Simulation summary

Within PBEsol ΔSCF on r²SCAN+rVV10 geometries, a surface Al atom (bonded to 3 O, and to C of the adsorbate; 0.2 Å below the adsorbate-free surface's top heavy atom) beside reacted AlMe2Cl (split into C2H6Al (on Al and O) and Cl (on Al)) on Al2O3 (amorphous, bare surface) (adsorbate coverage of 0.90 per nm²) (remark: its lab check passed, but had no case like this; one small patch, and a learned potential made the glass; its calibration, in a metal, may not carry over; other products may be lower) is found to have an Al 2p3/2 core-electron binding energy (CEBE) from the adsorbate-free substrate's vacuum level on a scale anchored to one measured line of 80.12 eV.